DFT results

formula, system, functional, remark, d_min(F_ads-Ti_surf) [Å]
F2 adsorbed on bare C54-TiSi2(001), "coverage 0.64 per nm², reacted: split into 2 × F (on Ti), 1 F-F bond opened", rev-vdW-DF2, "the thin slab distorts; the surface is metastable, as it has a lower form", 1.81